Calculated properties

[PBEsol0] SrCaSnO4 [Cmcm] (remark: doubtful: it includes the strain energy of another functional's geometry): mixing energy relative to Sr2SnO4 and Ca2SnO4 in the I4/mmm structure = 9.796 meV/atom